Calculated properties

orthorhombic calcium palladium antimonide (CaPdSb) (Pnma, #62), (101) surface plane, slab: large
functional: RPBE
OCH3 adsorption energy using the revised PBE functional of Hammer, Hansen and Nørskov: -0.92 eV